Simulation summary

Calculations on Ge on Si's site near the interface of pseudomorphic Si0.75Ge0.25 on Si(001) (3.4 Å into the Si from interface 1, at a site bonded to 4 Si) with DFT-HSE06 (remark: one site in one model; shallow levels aren't counted) yield a thermodynamically stable charge state for all Fermi levels in the Si0.75Ge0.25 gap of 0.00 e. Calculations on V_O+S near the SiO2/Si0.75Ge0.25(001) interface, with the Si0.75Ge0.25 strained to Si (0.3 Å into the Si0.75Ge0.25 from interface 1) with DFT-HSE06 (remark: one site in one model; shallow levels aren't counted) yield a thermodynamically stable charge state for all Fermi levels in the Si0.75Ge0.25 gap of 0.00 e. Calculations on an O vacancy near the HfO2/SiO2/Si0.75Ge0.25(001) interface (Si0.75Ge0.25 strained to Si) (1.3 Å into the amorphous SiO2 from interface 1, the upper (001) face of Si0.75Ge0.25 against SiO2) with DFT-HSE06 (remark: one site in one model; shallow levels aren't counted) yield a thermodynamically stable charge state for all Fermi levels in the Si0.75Ge0.25 gap of 0.00 e.